crystal, case, functional, remark, magnetic moment within the departing fragment's atomic spheres (at 10.41 fs) [μB], magnetic moment within the departing fragment's atomic spheres (at 22.27 fs) [μB], magnetic moment within the departing fragment's atomic spheres (at 35.43 fs) [μB], magnetic moment within the departing fragment's atomic spheres (at 47.62 fs) [μB], magnetic moment within the departing fragment's atomic spheres (at 64.22 fs) [μB], magnetic moment within the departing fragment's atomic spheres (at 85.56 fs) [μB]
"initially bare monoclinic HfO2(-111), then modified (O replaced by 2 Cl: 3.1 per nm²)", "recoil ejection of Hf from the surface, kick along the outward normal to the Hf atom, which has 5 Hf-O and 1 Hf-Cl bonds to the surface and lies 2.63 Å below the highest atom, 1.31 nm² cell at 0 K, one trajectory after a recoil of 22.56 eV, the departing fragment being the kicked atoms with any ligands that hung on them, less any that have broken away", r²SCAN molecular dynamics, "may be off, as the trajectory didn't conserve energy well", 0.00, 0.00, 0.00, 0.00, 0.00, 0.00